Simulation summary

## orthorhombic Ca$_3$Mg$_9$Zn$_2$ in Immm
r2SCAN results
resistivity × MFP, worst axis: 17.3 ×10⁻¹⁶ Ω m²

## monoclinic Hf$_3$Pd$_7$ in C2/m
r2SCAN results
bare intraband plasma frequency ħω_p: 2.63 eV
lowest principal unscreened plasma frequency: 1.48 eV
first (lowest) plasmon energy: 10.23 eV
solar absorptance of an opaque sample: 48 %
light transmittance τ$_v$ of a 10 nm layer: 22 %
width of the photon-energy range with hyperbolic dispersion: 0.00 eV

## orthorhombic EuZrS$_3$ in Pnma
r2SCAN results
modulus of rigidity: 39.3 GPa
elastic modulus (E): 100 GPa
Poisson's ratio ν: 0.28
calculated density: 4.91 g/cm³
bulk modulus B: 73.3 GPa
A$_U$: 0.46

## Ti4Co5Ni in P4/mmm
r2SCAN results
Ni atomic magnetic moment μ(Ni): 0.72 Bohr magnetons

## 2H-CuGaO$_2$ in P6$_3$/mmc
HSE06 results
calculated bandgap: 2.5 eV
experiment: CuGaO2 (phase not stated): optical gap = 3.6 eV (direct absorption edge, at F and L points)

## triclinic SrAl$_2$B$_{28}$ in P1
r2SCAN results
electron effective mass m$_n$* (density of states): 1.2 m_0
N$_C$ (300 K): 3.4e+19 cm⁻³
energy difference between the first and second conduction bands: 0.81 eV
effective mass (holes): 1.3 m_0
hole density-of-states effective mass: 2.7 m_0
valence band effective density of states N$_v$ at 300 K: 1.1e+20 cm⁻³

## tetragonal SmRu$_4$Sn$_6$ in I$\bar{4}$2m
r2SCAN results
mean Bader charge on samarium atoms: 1.59 e
mean Bader charge on ruthenium atoms: -0.81 e
mean Bader charge on tin atoms: 0.27 e

## tetragonal SrMg$_4$Ir$_2$ in P4$_2$/mnm
r2SCAN results
CIELAB lightness: 80
a* (CIELAB colour): -1
color parameter b*: 1
C*$_{ab}$: 1

## Sc3CoAs2 in Pnma
r2SCAN results
average QTAIM atomic volume of Sc: 11.9 Å^3
average QTAIM atomic volume of Co: 18.2 Å^3
average QTAIM atomic volume of As: 27.2 Å^3

## orthorhombic WRh$_2$Ir in Amm2
r2SCAN results
resistivity × MFP, worst axis: 12.3 ×10⁻¹⁶ Ω m²

## tetragonal La$_8$Ag in I4/mmm
r2SCAN results
zz component of the Ag electric-field-gradient tensor in its principal axis system: -1.01 ×10²¹ V/m²
Ag-site field-gradient asymmetry parameter: 0.00

## orthorhombic ordered Sr$_{0.5}$Ca$_{0.5}$Pd in Amm2
r2SCAN results
zz component of the Sr electric-field-gradient tensor in its principal axis system: 1.11 ×10²¹ V/m²
Sr-site field-gradient asymmetry parameter: 0.91
abs(C$_Q$) for Sr: 8.16 MHz
highest pure quadrupole resonance frequency of strontium: 1.26 MHz
zz component of the Ca electric-field-gradient tensor in its principal axis system: -1.12 ×10²¹ V/m²
Ca-site field-gradient asymmetry parameter: 0.06

## tetragonal CrZrTaO$_6$ in P4$_2$nm
r2SCAN+U results
chromium 3d occupation number per atom: 4.0
centroid of the occupied Cr 3d PDOS (E$_{VBM}$ = 0): -2.05 eV
zirconium 4d occupation number per atom: 1.7
centroid of the occupied Zr 4d PDOS (E$_{VBM}$ = 0): -3.99 eV
tantalum 5d occupation number per atom: 2.3
centroid of the occupied Ta 5d PDOS (E$_{VBM}$ = 0): -4.46 eV

## C14 PrMn2 in P63/mmc
r2SCAN results
Mn–Mn nearest-neighbor distance: 2.81 angstrom
shortest Pr–Mn distance: 3.33 angstrom

## trigonal DyErAg$_2$O$_4$ in P$\bar{3}$m1
r2SCAN results
basal-plane hole effective mass: 1.9 m_0
m$_h$* (∥ c): 6.2 m_0

## rhombohedral Cs$_3$K$_2$CuP$_2$ in R$\bar{3}$m
r2SCAN+rVV10 results
basal-plane hole effective mass: 2.3 m_0
m$_h$* (∥ c): 1.1 m_0

## triclinic Ag$_2$CrF$_8$ in P$\bar{1}$
r2SCAN results
pressure coefficient of the band gap dE_g/dP: 19.6 meV/GPa
calculated hydrostatic deformation potential of the gap (dE_g/dlnV): -1.18 eV
calculated slope of the minimum direct gap vs. ln(V/V$_0$): -1.28 eV
fractional change in magnetic moment per fractional change in volume: -0.36
bulk modulus B: 60.1 GPa

## Y4Pd12Ga in Im-3m
r2SCAN results
average QTAIM atomic volume of Y: 13.9 Å^3
average QTAIM atomic volume of Pd: 19.0 Å^3
average QTAIM atomic volume of Ga: 11.6 Å^3

## hexagonal Nb$_2$Cu$_3$Zn in P6$_3$/mmc
r2SCAN results
net magnetization: 0.4 μB per atom

## orthorhombic ScNb$_5$Mo$_6$ in Immm
r2SCAN results
Sc 3d projected DOS at the Fermi level (states/eV per Sc atom): 0.98
Nb 4d projected DOS at the Fermi level (states/eV per Nb atom): 0.45
Mo 4d projected DOS at the Fermi level (states/eV per Mo atom): 0.96

## orthorhombic Rh$_2$Pt$_3$Sn in Fddd
r2SCAN results
net magnetization: 0.3 μB per atom

## rhombohedral YAg$_3$Cl$_6$ in R$\bar{3}$
r2SCAN+rVV10 shifted to the HSE06 gap results
lowest photon energy with direct absorption coefficient α$_{dir}$ ≥ 1 μm⁻¹: 4.95 eV
calculated optical absorption onset relative to E$_g$: 0.49 eV
lowest photon energy with direct absorption coefficient α$_{dir}$ ≥ 10 μm⁻¹: 5.22 eV
α$_{dir}$(589 nm): 0.00 per μm
photovoltaic efficiency limit of a 0.5 μm film from direct optical transitions: 0.0 %

## monoclinic C$_{12}$H$_2$AgCl$_2$N$_4$ in P2/c
r2SCAN+rVV10 results
hydrogen 1s occupation number per atom: 0.6
mean energy of the filled hydrogen 1s states measured from the Fermi level: -6.83 eV
chlorine 3p occupation number per atom: 5.0
mean energy of the filled chlorine 3p states measured from the Fermi level: -4.40 eV

## monoclinic C$_6$H$_{12}$ClCuNO$_5$ in Cc
r2SCAN+rVV10 results
m$_e$* (5° from [001]): 35 m_0

## Rb3PbCl5 in Pnma
r2SCAN+rVV10 results
calculated min. direct gap: 4.83 eV
calculated band gap including spin-orbit coupling: 4.05 eV

## monoclinic C$_{12}$H$_8$O$_4$Pb in C2/c
r2SCAN+rVV10 results
zz component of the Pb electric-field-gradient tensor in its principal axis system: -24.1 ×10²¹ V/m²
Pb-site field-gradient asymmetry parameter: 0.81

## Mn2Co4GaGe in R-3m
r2SCAN results
average QTAIM atomic volume of Mn: 10.1 Å^3
average QTAIM atomic volume of Co: 11.7 Å^3
average QTAIM atomic volume of Ga: 11.6 Å^3
average QTAIM atomic volume of Ge: 13.1 Å^3

## tetragonal AgGaAt$_4$ in I$\bar{4}$
r2SCAN shifted to the HSE06 gap + spin-orbit coupling results
calculated optical absorption onset relative to E$_g$: 0.06 eV
lowest photon energy with direct absorption coefficient α$_{dir}$ ≥ 10 μm⁻¹: 2.23 eV
α$_{dir}$(589 nm): 7.0 per μm
photovoltaic efficiency limit of a 0.5 μm film from direct optical transitions: 30.5 %

## Ti2Ni9Rh in P4/mmm
r2SCAN results
electronic DOS at the Fermi energy: 0.73 per eV per atom

## LiHgPu2O8 in Cmmm
r2SCAN+U results
mercury 5d occupation number per atom: 9.7
centroid of the occupied Hg 5d PDOS (E$_{VBM}$ = 0): -5.43 eV
plutonium 6d occupation number per atom: 1.5
centroid of the occupied Pu 6d PDOS (E$_{VBM}$ = 0): -3.72 eV
plutonium 5f occupation number per atom: 4.8
centroid of the occupied Pu 5f PDOS (E$_{VBM}$ = 0): -2.16 eV

## monoclinic C$_6$H$_2$NF$_5$ in Cc
r2SCAN+rVV10 results
electron effective mass m$_n$* (density of states): 0.64 m_0
N$_C$ (300 K): 1.3e+19 cm⁻³
energy difference between the first and second conduction bands: 1.19 eV
effective mass (holes): 6.8 m_0
hole density-of-states effective mass: 11 m_0
valence band effective density of states N$_v$ at 300 K: 9.4e+20 cm⁻³

## tetragonal BaYB$_{12}$ in P4/mmm
r2SCAN results
reflectance at a wavelength of 450 nm: 28 %
reflectance at a wavelength of 550 nm: 22 %
reflectance at a wavelength of 633 nm: 14 %
reflectance at a wavelength of 650 nm: 13 %